According to HISS, an interstitial H2O (molecular or as 2 OH) in amorphous InGaZnO₄ quenched at 270 K/ps (at a site beside a void where it rests at charge 0 as two hydroxyls, with O bonded to Ga at 1.88 Å, In at 2.14 Å, and O bonded to Ga at 1.90 Å, In at 2.24 Å) (remark: a learned potential made the glass; not checked against measurements, and a related check on crystals missed; one site in one model; includes a lasting rearrangement of the glass) has an energy change on splitting the molecule into two hydroxyl groups of -0.46 eV.